Q: What does ωB97X-D3(BJ) give for the gas-phase reaction Hf(MeCp)2(CH3)2 + SiF(OH)(OSiH3)2 → Hf(OSiF(OSiH3)2)(MeCp)2(CH3) + CH4 (second reactant: a molecular model of a silanol beside a fluoride; surface modeled: silica)?
A: The separation between the H and O atoms of the second reactant's reacting bond is 0.96 Å and the Mayer bond order of the reacting H-O bond in the second reactant is 0.93.